Calculated properties

r2SCAN gives Rh2 Se3 [R-3c] a formation energy of -0.51 eV/atom.